β-Si3N4 (0001) facet functionalized with NH2 at 6.0/nm² and NH at 6.0/nm², B atom (bonded to 3 Cl, and to N of the surface) of intact adsorbed BCl3, adsorption density 0.67 nm⁻² by r2SCAN ΔSCF on r2SCAN+rVV10 geometries (remark: its lab check passed, but had no case like this) => core-level B 1s binding energy (from the vacuum level of the adsorbate-free surface, calibrated to one measured line) 196.57 eV
amorphous Al2O3 with a surface OH density of 7.2 nm⁻², B atom (bonded to 3 C, and to O of the surface) of intact adsorbed BMe3, adsorption density 0.90 nm⁻² by r2SCAN ΔSCF on r2SCAN+rVV10 geometries (remark: its lab check passed, but had no case like this; one small patch, and a learned potential made the glass; the surface is metastable, as it has a lower form) => core-level B 1s binding energy (from the vacuum level of the adsorbate-free surface, calibrated to one measured line) 193.83 eV
clean Mo(110), B atom (in BCl2; bonded to 2 Cl, and to 3 Mo of the surface) of the adsorbed product of the step BCl3 → BCl2* + Cl*, adsorption density 0.89 nm⁻² by r2SCAN ΔSCF on r2SCAN+rVV10 geometries (remark: its lab check passed, but had no case like this; the product may have lower forms) => core-level B 1s binding energy (from the Fermi level, calibrated to one measured line) 189.66 eV
bare Si(100), with buckled dimers (p(2×2)), B atom (in BCl2; bonded to 2 Cl, and to Si of the surface) of reacted BCl3 (split into BCl2 (on Si) and Cl (on Si)), coverage 0.85 per nm² by HSE06 ΔSCF on r2SCAN+rVV10 geometries (remark: its lab check passed, but had no case like this; other products may be lower; less sure, as electrons probably drifted into a level that the hole pulls down) => core-level B 1s binding energy (from the vacuum level of the adsorbate-free surface, calibrated to one measured line) 196.21 eV
amorphous SiO2 with a surface OH density of 4.1 nm⁻², B atom (bonded to 3 H, and to O of the surface) of intact adsorbed BH3, adsorption density 0.69 nm⁻² by HSE06 ΔSCF on r2SCAN+rVV10 geometries (remark: its lab check passed, but had no case like this; one small patch, and a learned potential made the glass; the surface is metastable, as it has a lower form; at best metastable, as a reacted form is lower) => core-level B 1s binding energy (from the vacuum level of the adsorbate-free surface, calibrated to one measured line) 194.46 eV
(-111)-oriented monoclinic HfO2 after surface hydroxylation (2.3 × 10¹⁴ terminal and 2.3 × 10¹⁴ bridging OH groups/cm²), B atom (bonded to 3 F, and to O of the surface) of intact adsorbed BF3, adsorption density 0.76 nm⁻² by r2SCAN ΔSCF on r2SCAN+rVV10 geometries (remark: its lab check passed, but had no case like this) => core-level B 1s binding energy (from the vacuum level of the adsorbate-free surface, calibrated to one measured line) 199.53 eV
clean NiAl(110) slab, B atom (in B2H5; bonded to 3 H and B, and to 2 Ni and Al of the surface) of reacted B2H6 (split into B2H5 (on Al and Ni) and H (on Ni)), adsorption density 1.08 nm⁻² by r2SCAN ΔSCF on r2SCAN+rVV10 geometries (remark: its lab check passed, but had no case like this; other products may be lower) => core-level B 1s binding energy (from the Fermi level, calibrated to one measured line) 189.12 eV
clean RuAl(110) slab, B atom (bonded to 3 F, and to 2 Ru of the surface) of intact adsorbed BF3, adsorption density 1.00 nm⁻² by r2SCAN ΔSCF on r2SCAN+rVV10 geometries (remark: its lab check passed, but had no case like this) => core-level B 1s binding energy (from the Fermi level, calibrated to one measured line) 192.78 eV